First-principles data

Crystal	System	Functional	Remark	Result
T-phase (P42/nmc) ZrO2 (001) film with 6 layers of metal ions and vacuum on both sides	3.6 × 3.6 × 5.2 Å cell setting, each surface with 1 × (2 N in place of 3 O) per 26 Å² cell	HSE06 on r²SCAN+rVV10 geometries	this method missed its lab check; it may have no barrier to the lower form; only metastable; the k-mesh can miss a band edge	ionisation energy from the bulk band edge (mean of both faces) 6.70 eV
a free-standing (111) film of 2 cation layers cut from polar orthorhombic (Pca21) Hf0.5Zr0.5O2	polar axis c, Hf and Zr in alternate planes, bare	HSE06 on r²SCAN+rVV10 geometries	this method missed its lab check; the k-mesh can miss a band edge	bulk-referenced ionization potential of the positively polarized surface 7.55 eV; IP (bulk VBM, P⁻ surface) 8.37 eV
a free-standing (110) film of 8 cation layers cut from polar orthorhombic (Pca21) HfO2	polar axis c, with 3 HCl taken up on each face per 36 Å² cell	r²SCAN+rVV10	the same calculation in HSE06 missed its lab check; some molecules are loosely bound and turn easily; sensitive to the arrangement of H; the k-mesh can miss a band edge	bulk-referenced ionization potential on the side with the higher vacuum level 8.70 eV; ionization energy (IE) from the bulk VBM to the lower of the two faces' vacuum levels 8.52 eV